Computed values

PBE run on FeB-type TiSi (space group Pnma) finished: near-Fermi-level density of states (DOS, window half-width ≈ 0.2 eV) = 0.296 states/eV per atom